Crystal, Symmetry, Method, Bulk modulus [GPa]
LaPdO3, Pnma, r2SCAN+rVV10, 180